Calculations on an O atom (bonded to 1 Ga and 2 Zn; 2.72 Å from the defect) at interstitial H (charge -1; as H on metal; nearest metals Zn at 1.8 Å, Ga at 1.8 Å, In at 2.1 Å, In at 2.7 Å and Zn at 3.1 Å) in amorphous form of InGaZnO4 with r²SCAN (remark: not checked against measurements; a learned potential made the glass; usually not the lowest form at this charge; without the cell's charged background, about 0.2 eV higher per unit of positive charge; with the core hole its sign may differ) yield an initial-state O 1s binding-energy shift (relative to its element's mean in the defect-free film) of -0.92 eV and an initial-state O 1s binding-energy shift (relative to the same atom without the defect) of -0.20 eV.